At the HSE06 hybrid DFT level, C3Ca3Se in #187 (-0.75% [0001] uniaxial strain) shows a strain averaged over the two transverse directions of 0.084 %.
According to r2SCAN meta-GGA, Hf2Pd3Ag in P4mm (+0.5% uniaxial strain along [001]) has a strain averaged over the two transverse directions of -0.156 %.
According to DFT (PBEsol), BaAg2Br8 in I422 (-1% uniaxial strain along [110]) has a strain averaged over the two transverse directions of 0.284 %.
According to r2SCAN+D3(BJ), GeHf2S4Se2 in #8 (-1% [010] uniaxial strain) has a strain averaged over the two transverse directions of 0.224 %.
According to HSE06 hybrid DFT, AgLi2LaP2 in P-3m1 (-1.5% uniaxial strain along [0001]) has a strain averaged over the two transverse directions of 0.313 %.
According to r2SCAN+rVV10, SiC (silicon carbide) in #187 (-3% [0001] uniaxial strain) has a strain averaged over the two transverse directions of 0.011 %.
According to DFT (PBEsol), Ge2SnTe2Ti in #99 (-1.2% [001] uniaxial strain) has a strain averaged over the two transverse directions of 0.353 %.
At the r2SCAN+D3(BJ) level, InGaS2 in R3m (-0.5% uniaxial strain along [0001]) shows a strain averaged over the two transverse directions of 0.055 %.
At the r2SCAN meta-GGA level, SnSi3 in P-6m2 (-0.5% uniaxial strain along [0001]) shows a strain averaged over the two transverse directions of 0.075 %.
According to HSE06 hybrid DFT, CaF6Mn in #148 (-1.5% [0001] uniaxial strain) has a strain averaged over the two transverse directions of 0.724 %.
At the r2SCAN meta-GGA level, Al2As2InP in #156 (+1% [0001] uniaxial strain) shows a strain averaged over the two transverse directions of -0.208 %.
At the r2SCAN meta-GGA level, CeFeGe3 in #107 (+1% [001] uniaxial strain) shows a strain averaged over the two transverse directions of -0.243 %.
At the r2SCAN meta-GGA level, K2NiF4-type dicalcium silicate (+2.4% [110] uniaxial strain) shows a strain averaged over the two transverse directions of -0.405 %.
At the DFT (PBEsol) level, Ba2PbSSe3Sn in #6 (+2% [001] uniaxial strain) shows a strain averaged over the two transverse directions of -0.699 %.
At the r2SCAN meta-GGA level, SrRh2As2 in I4/mmm (+2.4% uniaxial strain along [001]) shows a strain averaged over the two transverse directions of -0.644 %.
According to r2SCAN meta-GGA, In5AlP4Sb2 in P3m1 (-1.5% uniaxial strain along [1-100]) has a strain averaged over the two transverse directions of 0.441 %.
According to r2SCAN meta-GGA, BaTiF6 (barium hexafluorotitanate) in #166 (-1.2% [11-20] uniaxial strain) has a strain averaged over the two transverse directions of 0.341 %.
According to r2SCAN meta-GGA, AgCl5Li4 in #160 (+1% [1-100] uniaxial strain) has a strain averaged over the two transverse directions of -0.347 %.
According to r2SCAN meta-GGA, wurtzite magnesium telluride in #186 (-1% [11-20] uniaxial strain) has a strain averaged over the two transverse directions of 0.329 %.
According to r2SCAN meta-GGA, Ag5MgSr in #119 (-0.75% [001] uniaxial strain) has a strain averaged over the two transverse directions of 0.196 %.
According to DFT (PBEsol), HgLaMg2P3 in #194 (-1.2% [11-20] uniaxial strain) has a strain averaged over the two transverse directions of 0.385 %.
According to r2SCAN+rVV10, 2H-molybdenum ditelluride (-1% [1-100] uniaxial strain) has a strain averaged over the two transverse directions of 0.224 %.
According to r2SCAN meta-GGA, MgGeP2 (magnesium germanium phosphide) in #122 (+1.6% [001] uniaxial strain) has a strain averaged over the two transverse directions of -0.564 %.
At the r2SCAN meta-GGA level, MoSi2-type AlAu2 (+1.6% [110] uniaxial strain) shows a strain averaged over the two transverse directions of -0.538 %.
At the r2SCAN meta-GGA level, wurtzite aluminum arsenide (+1.2% [0001] uniaxial strain) shows a strain averaged over the two transverse directions of -0.209 %.
According to r2SCAN meta-GGA, rhombohedral barium bismuthate (+0.8% [0001] uniaxial strain) has a strain averaged over the two transverse directions of -0.221 %.
According to r2SCAN+D3(BJ), PtSe2Te2Zr in #156 (+0.75% [11-20] uniaxial strain) has a strain averaged over the two transverse directions of -0.220 %.
At the r2SCAN meta-GGA level, CuPN2 in I-42d (+1.6% uniaxial strain along [001]) shows a strain averaged over the two transverse directions of -0.603 %.
According to r2SCAN meta-GGA, Al2As2GaP in #119 (+1% [001] uniaxial strain) has a strain averaged over the two transverse directions of -0.310 %.
At the DFT (PBEsol) level, As2In7Sb5 in #160 (+0.75% [11-20] uniaxial strain) shows a strain averaged over the two transverse directions of -0.236 %.
At the r2SCAN meta-GGA level, Au2LaP2Sr in #164 (-3.6% [11-20] uniaxial strain) shows a strain averaged over the two transverse directions of 1.184 %.
At the r2SCAN meta-GGA level, ordered HgSe0.8Te0.2 in #160 (-2.4% [0001] uniaxial strain) shows a strain averaged over the two transverse directions of 0.751 %.